[PBEsol] AgAuInBSe4 [I-4]: ΔE_f = -0.15 eV atom⁻¹
[PBEsol] GdO2 (gadolinium oxide) [C2/m]: highest spin moment of any atom = 6.849 μ_B
[PBEsol] ordered Hf0.5Ti0.5N [I4_1/amd]: optical reflectivity at a wavelength of 589 nm = 82.42 %, n(589 nm) = 0.428, absorption index k at 589 nm = 2.775, n(193 nm) = 2.351, absorption index k at 193 nm = 1.768
[HSE06] Ni3Si [Pm-3m], Be substituting for Ni, 1 in 24: density of states within about 0.4 eV of the Fermi energy = 0.229 states/eV per atom